Simulation summary

With r²SCAN, we obtain for Ca₂PO₃N (space group Pnma) a formation enthalpy of -2.65 eV/atom. With r²SCAN+U, we obtain for Cu₃MgV₄O₁₄ (space group P1) a formation enthalpy of -2.01 eV/atom. With r²SCAN+U with independent particles and HSE06's gap, we obtain for Ni2V4O9 (space group Cc) (gap: HSE06, wavelength: 589, thickness: 50) a polarization-dependent absorption edge shift of 0.01 eV, a linear absorption coefficient at a wavelength of 589 nm of 35.50 per μm, a photovoltaic efficiency limit for an absorber thickness of 50 nm of 25.5 % and a high-frequency dielectric constant ε∞ in the independent-particle approximation of 7.89. Calculations on zinc-blende InP (space group F-43m) with r²SCAN's bands fitted to HSE06's (with spin-orbit coupling) yield an Eg used (HSE06+SOC) of 1.40 eV. Calculations on Ca₄YSe₅ (space group I4/mmm) with r²SCAN yield a transport spin polarization (negative if minority spins dominate) of 0.00 %, a minimum plasma frequency over all directions of 0.81 eV, a highest Drude plasma frequency along any direction of 3.07 eV, an electron mean free path–resistivity product λρ_0 of 49.8 10⁻¹⁶ Ω m², a (ρλ)_min (best transport axis) of 34.9 10⁻¹⁶ Ω m² and a resistivity × electron MFP, worst axis of 334.9 10⁻¹⁶ Ω m². With r²SCAN+rVV10, we obtain for K₂Zn₃SnP₄ (space group Cm) a theoretical density of 3.80 g cm⁻³, a signed distance to the hull of all other phases (positive above) of 7 meV per atom and an atomisation energy per atom of 2.90 eV/atom. Calculations on Zn2Mo3O8 (space group P63mc) with r²SCAN+U yield a formation enthalpy of -1.85 eV/atom. Calculations on NiSi₃P₄ (space group I4̄2m) with r²SCAN yield a bulk modulus B0 of 116 GPa. With r²SCAN+U, we obtain for TlGdW₂O₈ (space group C2/c) a calculated E_gap of 3.64 eV. Calculations on Ta₂V₂C₃ (space group C2/m) with r²SCAN yield a ρph(300 K) along the best-conducting direction (r2SCAN) of 23.13 μΩ·cm, a r2SCAN electrical resistivity anisotropy ratio (max/min) of 1.43, a r2SCAN electron-phonon resistivity at 77 K in the Ziman approximation of 2.57 μΩ·cm, a r2SCAN phonon-limited TCR at 300 K of 0.438 % per K, a τ_Drude (300 K, r2SCAN) of 10.5 fs and an intraband plasma energy at the r2SCAN level of 4.24 eV. Calculations on Y2GeS (space group R-3m) with r²SCAN yield a volume per atom of 23.6 Å^3/atom. With r²SCAN, from the optical spectrum, we obtain for La6CoHg2 (space group Amm2) an ωp,intra of 2.13 eV.